Calculated properties

DFT (r2SCAN) run on KTl2TaO4 (Cm) finished: calculated band gap = 3.33 eV
DFT (r2SCAN) run on BaMg4Ga2Si (P4/mmm) finished: minimum optical phonon frequency ω_min at the Γ point (imaginary modes negative) = 92.19 1/cm
DFT (r2SCAN) run on KGeF3 (P2_1/m) finished: total (electronic + ionic) dielectric constant = 5.1
hybrid DFT (HSE06) run on Ca2RuGa3 (R-3m) finished: V/N = 19.1 Å³/atom
DFT-PBEsol run on IrAl5 (I4/mcm) finished: calculated band gap = 0.00 eV
vdW-DF-cx run on InZn (I4_1/amd), same cell size and shape as InSn finished: average DOS within approximately ±0.2 eV of the Fermi level = 0.483 states/eV per atom, average Fermi velocity = 12.05 10⁵ m/s
r²SCAN+D3(BJ)-ATM run on BaCaGeS4 (P21/m) finished: orientationally averaged electronic relative permittivity ε_r,∞ = 4.738, n_avg (long-wavelength limit, mean over directions) = 2.177
DFT (LDA) run on Rh (P63/mmc), +1% biaxial strain in the (0001) plane finished: calculated band gap = 0.00 eV [experiment: unstrained Rh (phase not stated): band gap = 0 eV (a metal, no gap)]
rVV10 run on InGaSe3 (P2_1/m) finished: lattice constant a = 6.960 Å, lattice parameter b = 3.971 Å, cell parameter along the c axis = 10.63 Å, density ρ = 4.952 g/cm3, avg. NN distance r_NN = 2.524 Å, ∠(a, c) of the conventional cell = 105.8 °
hybrid DFT (HSE06) run on Pb3SnS4 (C2/m) finished: calculated band gap = 0.51 eV
DFT-PBEsol run on Cs4Br2IClF4 (Amm2) finished: conduction-band effective mass = 1.38 m₀
DFT (r2SCAN) run on Nb4Se3S (P-6m2), at 10 GPa finished: V/N = 16.5 Å³/atom
DFT-PBEsol run on corundum-type In2O3 (R-3c) finished: minimum optical phonon frequency ω_min at the Γ point (imaginary modes negative) = 121.8 1/cm
DFT-PBEsol run on BeMg2ZnTe4 (P-42m) (remark: doubtful) finished: conduction-band effective mass = 0.18 m₀
DFT-PBEsol run on CaAl2Ge2O8 (P-3) finished: conduction-band effective mass = 0.44 m₀
DFT (r2SCAN) run on SrCaSn2Te4 (P2/m) finished: ΔH_f = -1.07 eV per atom